- clean Cu(111) surface, triethylaluminium adsorbed, A = 0.88 nm² per cell: RPBE//r2SCAN+rVV10 (remark: not checked against measurements; crowded by its periodic images) non-dissociative adsorption energy (negative if bound) 0.66 eV
- HfO2/SiO2/Si(110), Si dangling bond (backed by three Si, a centre of the Pb family) (charge 0; spin moment 1 μB; 0.9 Å into the Si from the Si/SiO2 interface at the channel's lower face; nearest its centre are Si at 0.0 Å, Si at 2.3 Å and Si at 2.3 Å) in a stack: PBEsol on HSE06 geometries (remark: atoms' shifts narrowly missed their lab check; one small model of the interface) defect-induced ΔE_B(Si 2p) (initial state, averaged over 4 atoms 3.7 Å from the defect center) 0.02 eV, defect-induced ΔE_B(Si 2p) (initial state, averaged over 2 atoms 3.8 Å from the defect center) 0.01 eV, O 1s ΔBE due to the defect (initial state, single atom, r = 3.9 Å from the defect centre) 0.00 eV, Si 2p ΔBE due to the defect (initial state, single atom, r = 3.9 Å from the defect centre) 0.01 eV, O 1s ΔBE due to the defect (initial state, single atom, r = 4.0 Å from the defect centre) 0.00 eV
- reaction Rh(CH3)Cl2* + H* → RhCl2* + CH4* on the Rh(111) surface: rev-vdW-DF2 (remark: this method missed its lab check) E_a relative to separately adsorbed reactants 0.59 eV
- cubic Au [Fm-3m, no. 225], Ru on Au's site at the top of the slip by 1/6[11-2] on (111): DFT-r2SCAN magnetic moment of the ruthenium atom on the lattice site closest to the fault 1.89 μ_B, μ(Ru) far from the fault 1.83 μ_B
- amorphous indium-zinc oxide (5:1 In:Zn), Zn atom (bonded to 5 O; 2.90 Å from the defect) at interstitial H (charge -1; as H on metal; nearest metals In at 1.9 Å, In at 1.9 Å, Zn at 2.8 Å, Zn at 2.9 Å and In at 3.1 Å): DFT-r2SCAN (remark: such values missed their lab check; a learned potential made the glass; usually not the lowest form at this charge; includes a lasting rearrangement of the glass) zinc-67 quadrupolar coupling C_Q -21.1 MHz, electric-field-gradient (EFG) asymmetry η 0.55
- Si adatom on Ti(0001): transition-state theory on PBEsol (remark: the same calculation in r2SCAN+rVV10 missed its lab check on barriers; the search for paths was incomplete; a saddle lies slightly off the traced path; the program warned about an electronic state; the prefactor is assumed, and may be tenfold off) rate per path of the adatom exchange mechanism with a surface-layer atom at 25 °C 39000 s⁻¹, rate per path of the adatom exchange mechanism with a surface-layer atom at 100 °C 1.7e+06 s⁻¹, rate per path of the adatom exchange mechanism with a surface-layer atom at 250 °C 1.3e+08 s⁻¹, rate per path of the adatom exchange mechanism with a surface-layer atom at 400 °C 1.4e+09 s⁻¹
- adsorbed AlF on Al/Ni-terminated NiAl(110): optB88-vdW//rev-vdW-DF2 (remark: the same calculation in rev-vdW-DF2 missed its lab check) adsorption energy, with more negative values meaning stronger binding -2.09 eV, formation energy w.r.t. Al(s) + HF(g) + H2(g) -2.24 eV
- gas-phase reaction Co(Me-amd)2 → CoH(Me-amd) + CH3NC(CH3)NCH2, Me-amd: N,N'-dimethylacetamidinate: transition-state theory on PBE0-D3(BJ)//ωB97M-V with Lindemann falloff (remark: the same calculation in ωB97M-V missed its lab check on main-group rates; the saddle lies below the separated products; a ground state's spin is unsure; a bond opens before this saddle, over an unknown barrier) lg(k_upper / s⁻¹) at 300 °C, 100 Pa of N2 -5.0